DFT results

formula	space group	case	theory	remark	isotropic ⁶⁹Ga hyperfine coupling a [MHz]	axial ⁶⁹Ga hyperfine coupling b (A∥ = a + 2b) [MHz]
wurtzite GaN	P63mc	Mg on Ga's site next to Mn on Ga's site, charge 0, spin 3/2, about Cs symmetry, nucleus: Ga with 4 N at 1.93 to 2.01 Å, 3.18 Å from the atom with the most spin	HSE	the isotropic part lacks core polarization	17.8	0.91
β-Ga2O3	C2/m	K on Ga's site, charge -1, spin 1/2, on the Ga site with 6 O at a mean 2.00 Å, about C1 symmetry, nucleus: Ga with 4 O at 1.83 to 1.85 Å, 2.91 Å from the atom with the most spin	HSE	this charge is never the stable one; the isotropic part lacks core polarization	-13.5	0.43